Compound; Space group; System; Method; Remark; Substitutional energy [eV]
HfNb3CN2; C2; substitutional Si on the C site, on 1 of 5 sublattice sites; DFT (PBEsol); -; 3.89
Ta3Nb3AsP5; P1; substitutional W on the Ta site (next to 4 As and 2 P), on 1 of 12 sublattice sites; DFT (LDA); doubtful: it includes the strain energy of another functional's geometry; 0.98
MgAl2O4 spinel; -; substitutional Zn on the Mg site, on 1 of 8 sublattice sites; DFT (r2SCAN); -; 2.49
TiAl3-type TaPd3; -; substitutional Mo on the Pd site (site 1 of 2), on 1 of 27 sublattice sites; hybrid DFT (HSE06); -; 2.07
LaCu3S3; R-3; substitutional N on the S site, on 1 of 12 sublattice sites; DFT (LDA); doubtful: it includes the strain energy of another functional's geometry; 2.43
MoSn3S4Te4; Cm; substitutional Bi on the Te site (4-fold site), on 1 of 8 sublattice sites; DFT (PBEsol); -; 0.36
Cs3IrO4; I4/mmm; substitutional Ru on the Ir site, on 1 of 4 sublattice sites; DFT (PBEsol); -; 0.01
Sc2MnS4; C2/m; substitutional As on the S site (4-fold site), on 1 of 16 sublattice sites; DFT (r2SCAN); -; 2.97
InGa2AlP4; I-4; substitutional Se on the P site, on 1 of 16 sublattice sites; r2SCAN+D3(BJ); -; 0.83
LT-TiPtGe; -; substitutional Ir on the Ti site, on 1 of 8 sublattice sites; PET-OMat-S+D3(BJ) (machine-learned potential); -; 4.02
V4C2PS; P-6m2; B substituting for C, 1 in 8; r2SCAN+D3(BJ)-ATM; -; 0.12
In3Ga2AlAs6; P2; substitutional Mg on the In site (site 2 of 2), on 1 of 6 sublattice sites; DFT (r2SCAN); -; 0.19
CrNi8; I4/mmm; Mn substituting for Ni (next to 1 Cr and 11 Ni), 1 in 24; DFT (PBEsol); doubtful; -0.22
W3CoB3; Cmcm; substitutional Nb on the W site (15-fold site), on 1 of 18 sublattice sites; hybrid DFT (HSE06); -; -0.87
A15 Nb3In; -; substitutional Pd on the In site, on 1 of 8 sublattice sites; hybrid DFT (HSE06); doubtful; -0.65
chalcopyrite CuAlTe2; -; substitutional Ge on the Al site, on 1 of 8 sublattice sites; DFT (r2SCAN); -; 1.80